Computed values

We ran revPBE on stishovite (SiO₂) (remark: doubtful: it includes the strain energy of another functional's geometry) and found that its relative energy vs. the P6222 polymorph is 257.9 meV per atom.

We ran GGA-PBE on anatase-type SnO₂ and found that its relative energy vs. the P6222 polymorph is -406.4 meV per atom.

We ran PET-OMAD-S (machine-learned potential) on WSi₂ (Fm3̄m) and found that its relative energy vs. the P6222 polymorph is 763.0 meV per atom.